Calculated properties

1. Zr3Re8Al [P3m1]: MACE-MPA-0 (machine-learned potential) average volume per atom 17.1 Å3/atom